DFT results

[LDA + Kubo-Greenwood on PBEsol geometries] Al3Ru2 (space group I4/mmm), randomly distributed substitutional Ru on Al sites, 20% of Al sites or 12.0 defects per 100 total sites, initial magnetic moments parallel, no phonons, isotropic average (remark: a cell changed shape, which a film might not allow): residual resistivity of one spin channel alone (spin parallel to the starting moments) = 500 μΩ cm, residual resistivity of one spin channel alone (spin antiparallel to the starting moments) = 480 μΩ cm